First-principles data

Mo at the Σ9 (114)[1-10] symmetric tilt grain boundary in bcc W, 1.17 solute atoms per nm² | DFT (PBEsol) (remark: the same calculation in r2SCAN missed its lab check) | segregation energy from its most stable site in bulk W (negative if bound) (most stable site) -0.16 eV